| formula | space group | method | stiffness matrix element C44 [GPa] | stiffness matrix element C55 [GPa] | stiffness matrix element C66 [GPa] | stiffness matrix element C14 [GPa] | stiffness matrix element C15 [GPa] | stiffness matrix element C16 [GPa] |
|---|---|---|---|---|---|---|---|---|
| Mg2Ta2O7 | No. 2 | r2SCAN meta-GGA | 65.8 | 42.0 | 55.1 | 4.1 | -4.2 | 20.6 |